formula; space group; system; method; atomic volume [Å3/atom]
GaAl5P5As; P3m1; -1.2% equibiaxial strain in (0001); PBEsol; 20.4
La2Pd2In; P4/mbm; -; HSE06; 25.0
TlSeS; P21/c; -; r2SCAN; 29.7
Ru2PtNiAl4; P4mm; -; PET-OMat-S (machine-learned potential); 13.5
Cd2Sn2AsSb3; C2; -; PET-MAD-S 1.6 (machine-learned potential); 33.1
Y2BiTe; Fd-3m; -; r2SCAN; 30.5
WTaSSe3; C2/m; -; r²SCAN+D3(BJ); 20.7
CrCo2; Cm; at 4 GPa; PBEsol; 10.1
V6C3N; R3; -; PBEsol; 9.9
C18H10Te4; P-1; under 1.5 GPa; r²SCAN+D3(BJ); 11.8
YCo2NiGa4; R-3m; -1% uniaxial strain along [0001]; r2SCAN; 14.8
Bi8SeS5Te6; Pm; -; r²SCAN+D3(BJ); 30.5